DFT results

Calculations on the (001) surface of Tl3YS3 in P21/m with r²SCAN yield a semilocal electron affinity of 3.07 eV and a semilocal ionisation energy of 4.66 eV.
Calculations on the orthorhombic AgGaSeTe (011) surface in I2₁2₁2₁ with r²SCAN+rVV10 yield a semilocal electron affinity of 4.41 eV and a semilocal ionisation energy of 5.31 eV.
Calculations on the (110) surface of Rb2Te5 in C2/m with r²SCAN+rVV10 yield a semilocal electron affinity of 3.04 eV and a semilocal ionisation energy of 3.38 eV.
With r²SCAN+rVV10, we obtain for the (0001) surface of BaAl2O(BO3)2 in R32 (remark: about 2.4 eV more on a face of like energy) a semilocal electron affinity of -0.82 eV and a semilocal ionisation energy of 4.31 eV.
Calculations on the orthorhombic O₇SbY₃ (011) surface in Cmcm with r²SCAN yield a semilocal electron affinity of 2.58 eV and a semilocal ionisation energy of 6.42 eV.
With r²SCAN, we obtain for the (3-2-12) surface of Sr6BiAl(BO3)6 in R-3 (remark: about 0.3 eV less on a face of like energy) a semilocal electron affinity of 1.17 eV and a semilocal ionisation energy of 5.94 eV.
Calculations on the wolframite-type MnMoO₄ (010) surface with r²SCAN+U+rVV10 yield a semilocal electron affinity of 4.19 eV and a semilocal ionisation energy of 5.90 eV.
With r²SCAN+rVV10, we obtain for the hexagonal Al₄C₄Ge (10-10) surface in P6₃mc (remark: a learned potential puts a cut that couldn't be used 0.61 J/m² lower) a semilocal electron affinity of 3.41 eV and a semilocal ionisation energy of 4.54 eV.
With r²SCAN+rVV10, we obtain for the orthorhombic B₂C₂Mg (010) surface in Pnnm a semilocal electron affinity of 1.08 eV and a semilocal ionisation energy of 2.59 eV.
Calculations on the rhombohedral O₁₂UY₆ (0001) surface in R-3 with r²SCAN+rVV10 yield a semilocal electron affinity of 4.21 eV and a semilocal ionisation energy of 6.35 eV.
Calculations on the tetragonal As₄Mg (103) surface in P4₁2₁2 with r²SCAN+rVV10 (remark: about 0.5 eV less on a face of like energy) yield a semilocal electron affinity of 4.14 eV and a semilocal ionisation energy of 5.22 eV.
With r²SCAN+rVV10, we obtain for the tetragonal Ga₂GeTe (110) surface in I-42d a semilocal electron affinity of 4.02 eV and a semilocal ionisation energy of 4.80 eV.
With r²SCAN+U+rVV10, we obtain for the ilmenite-type MnO₃Zn (0001) surface a semilocal electron affinity of 4.35 eV and a semilocal ionisation energy of 6.43 eV.
With r²SCAN+rVV10, we obtain for the (010) surface of Ga2Te3 in Cc a semilocal electron affinity of 4.04 eV and a semilocal ionisation energy of 4.98 eV.
Calculations on the (110) surface of Pb2ZrTiO6 in I4mm with r²SCAN yield a semilocal electron affinity of 2.47 eV and a semilocal ionisation energy of 5.11 eV.
With r²SCAN+rVV10, we obtain for the (110) surface of MgSnAsP in I212121 (remark: about 0.3 eV less on a face of like energy) a semilocal electron affinity of 4.09 eV and a semilocal ionisation energy of 5.48 eV.